Sc3VO4Cl4 (Fmm2, No. 42)
functional: HSE06+D3(BJ)
remark: doubtful
hole mass (harmonic mean over directions): 5.035 m_e

MgCdSi2As4 (I-4)
functional: r2SCAN
hole mass (harmonic mean over directions): 0.247 m_e

HfSnGe2O8 (Pmmm, No. 47)
functional: r2SCAN+rVV10
hole mass (harmonic mean over directions): 1.521 m_e

RbSc2Br7 (Cmmm, No. 65)
functional: r2SCAN+D3(BJ)-ATM
remark: doubtful
hole mass (harmonic mean over directions): 1.509 m_e

InScAl3Sb5 (Imm2, No. 44)
functional: LDA
hole mass (harmonic mean over directions): 0.371 m_e

KLuO2 (P63/mmc, No. 194)
functional: TASK
hole mass (harmonic mean over directions): 1.413 m_e

Ca3BPO3 (P63/mmc, No. 194)
functional: LDA
remark: doubtful
hole mass (harmonic mean over directions): 1.507 m_e

KClF2 (R-3m, No. 166)
functional: LDA
remark: doubtful
hole mass (harmonic mean over directions): 3.180 m_e

K2TeBr4I2 (I4/mmm, No. 139)
functional: HSE06
hole mass (harmonic mean over directions): 1.049 m_e
highest zone-centre vibration of the computed cell: 190.5 cm⁻¹

LiNa2BN2 (I4/mmm, No. 139)
functional: PBEsol
remark: doubtful
hole mass (harmonic mean over directions): 2.629 m_e

YBiO4 (P2/c)
functional: mTASK
remark: doubtful
hole mass (harmonic mean over directions): 2.715 m_e

ZnPb3O4 (Pmm2)
functional: rVV10
remark: doubtful
hole mass (harmonic mean over directions): 0.718 m_e

ScAl2F9 (P-3m1, No. 164)
functional: AM05
remark: doubtful
hole mass (harmonic mean over directions): 2.756 m_e

MgLi2SnTe4 (I-4, No. 82)
functional: r2SCAN
hole mass (harmonic mean over directions): 0.461 m_e

Ca2MgAsClI2 (Pm, No. 6)
functional: HSE06
remark: doubtful
hole mass (harmonic mean over directions): 1.082 m_e

Fr2YInI6 (Fm-3m, No. 225)
functional: r2SCAN+D3(BJ)-ATM
hole mass (harmonic mean over directions): 0.469 m_e

SrScTe3 (C2/m, No. 12)
functional: r2SCAN
remark: doubtful
hole mass (harmonic mean over directions): 0.548 m_e

PbAg2Se2 (P-3m1, No. 164)
functional: r2SCAN
remark: doubtful
hole mass (harmonic mean over directions): 0.773 m_e

MgCdSSe (P3m1)
functional: TASK
hole mass (harmonic mean over directions): 0.626 m_e

Rb6Cl2I3Br (C2, No. 5)
functional: PBEsol
hole mass (harmonic mean over directions): 1.353 m_e
shear modulus (Hill average): 6.32 GPa
Young's modulus (Hill average): 16.24 GPa
highest zone-centre vibration of the computed cell: 117.3 cm⁻¹
energy of mixing from Rb3ClBr2 and Rb3ClI2 in the Immm structure: 3.127 meV/atom
Poisson's ratio (Hill average): 0.285

Zn4SeTe3 (Amm2)
functional: r2SCAN
hole mass (harmonic mean over directions): 0.255 m_e

Ag2HgSiSeTe3 (Cm, No. 8)
functional: HSE06
remark: doubtful
hole mass (harmonic mean over directions): 0.218 m_e

Cu2ZnGeTe3S (Cm, No. 8)
functional: HISS
hole mass (harmonic mean over directions): 0.269 m_e

NaLaTe2 (R-3m, No. 166)
functional: OFR2
hole mass (harmonic mean over directions): 0.881 m_e